DFT results

GAM gives Ca3SbBrCl2 (P4/mmm) a calculated band gap of 1.72 eV.
HSE12s predicts that HfMoS3Te (P3m1) (at 3 GPa) has a calculated band gap of 0.00 eV.
DFT (r2SCAN) predicts that Cd5ZnTe6 (P3m1) has a calculated band gap of 1.14 eV.
HSE12s predicts that orthorhombic LaCoSi₂ (Cmcm) has a calculated band gap of 0.00 eV.